DFT results

compound; symmetry; system; theory; remark; result
4H-carborundum; -; defect pair of B on the Si site and O at an interstitial site, in its lowest form at each charge; HSE06; not checked against measurements; "lowest principal elastic dipole moment at charge -1 and E_F = E_v (positive sign: defect expands the lattice) -4.2 eV; intermediate principal value of the elastic dipole tensor (positive = expansive) for charge state -1, Fermi level at the VBM -3.9 eV; largest principal value of the elastic dipole tensor in charge state -1 with the Fermi level at the VBM (positive for lattice expansion) 21.4 eV"
sapphire (aluminium oxide); -; defect pair of Si on the Al site and an Al monovacancy, charge 0, spin 1, about C1 symmetry, nucleus: Al with 6 O at 1.82 to 1.99 Å, 1.94 Å from the atom with the most spin; PBEsol on HSE06 geometries; the isotropic part lacks core polarization; "isotropic component of the aluminum-27 hyperfine interaction -8.83 MHz; ²⁷Al dipolar hyperfine coupling b (A_∥ = a_iso + 2b) 0.40 MHz"
slab model of the orthorhombic Pbcn HfO2 (100) surface (free-standing, 6 cation layers); -; indexed on a 4.9 × 5.7 × 5.2 Å cell, in-plane lattice relaxed, with areas as cut, bare; r2SCAN+rVV10; not checked against measurements; "average surface M–O_2c bond length 1.96 Å; mean net Bader charge of surface O coordinated to 2 metal atoms -1.22 e; average surface M–O_3c bond length 2.08 Å; mean net Bader charge of surface O coordinated to 3 metal atoms -1.30 e"
Cu-for-Rh substitution at the Σ5 (310)[001] symmetric tilt grain boundary in RhAl of CsCl type; -; one solute atom per 0.84 nm²; PBEsol; not checked against measurements; energy change on moving the solute from a substitutional site in bulk RhAl to the most stable segregation site -1.06 eV
TiSi (titanium monosilicide); Pnma; (210) face, outer planes as cut: Ti2/Ti2/Si2/Si2 at depths of 0.0/0.5/0.6/2.3 Å, axes: 6.5 × 3.6 × 5.0 Å; r2SCAN+rVV10//rev-vdW-DF2; not checked against measurements; surface energy γ (at mid-range chemical potentials) 3.28 J/m^2
RuAl (ruthenium monoaluminide); Pm-3m; step edge parallel to [1-10] between (110) terraces, unreconstructed, one layer high, from the vicinal (5 5 -1) surface with terraces 14.9 Å wide, lowest-energy edge termination in PBEsol at midway chemical potentials, whose least coordinated atom is Al with 7 neighbours, with 0.5 more Al atoms per period than the crystal and its terraces would have; RPBE on rescaled PBEsol geometries; such dipoles came out smaller than the few measured ones; step-edge dipole p_step per unit cell along the step (positive if the work function drops) 0.070 D
bare Ge(100) in the p(2×2) buckled-dimer reconstruction; -; "C atom (bonded to 3 H and N; one of 2 alike) of intact adsorbed SiMe3(NMe2), coverage 0.78 per nm²"; r2SCAN ΔSCF on r2SCAN+rVV10 geometries; its lab check passed, but had no case like this; C 1s binding energy (referenced to the vacuum level of the adsorbate-free surface, calibrated to one measured line) 290.68 eV
an isolated pair of neutral F and Pt atoms; -; lowest electronic state found, head-on collision, by centre-of-mass energy; scalar-relativistic PBE0; not checked against measurements; "minimum approach distance at an energy of 1000 eV 0.507 Å; minimum approach distance at an energy of 3000 eV 0.3453 Å"
Ag (elemental silver); Fm-3m; substitutional W solute on the Ag site at a coherent (111) twin boundary; r2SCAN; -; "magnetic moment of the tungsten atom on the lattice site closest to the fault 2.22 Bohr magnetons; magnetic moment of W far from the fault 2.10 Bohr magnetons"
bare Al(111); -; "N atom (bonded to 2 C and Hf; one of 2 alike) of intact adsorbed Hf(NMe2)4, coverage 0.91 per nm²"; r2SCAN ΔSCF on r2SCAN+rVV10 geometries; "its lab check passed, but had no case like this; the hole is probably overscreened in this small cell; a charge-transfer final state, so the main line may lie higher"; N 1s BE (vs. E_F, one-point calibration to experiment) 398.61 eV
amorphous In-Ga-Zn-O (In:Ga:Zn = 2:1:1); -; "O atom (bonded to 3 In and 1 Zn; 3.10 Å from the defect) at interstitial H (charge -1; as H on metal; nearest metals In at 1.8 Å, Ga at 2.4 Å, In at 2.6 Å, In at 3.2 Å and Zn at 3.4 Å)"; r2SCAN; "such values missed their lab check; a learned potential made the glass; usually not the lowest form at this charge; includes a lasting rearrangement of the glass"; "¹⁷O C_Q 2.86 MHz; quadrupolar asymmetry 0.75"
atomic C adsorbed on Si-terminated CoSi2(111) precovered with 3.6 CO per nm²; -; 1.12 nm² cell; rev-vdW-DF2; this method missed its lab check on clean surfaces; formation energy w.r.t. CH4(g) + H2(g) 3.59 eV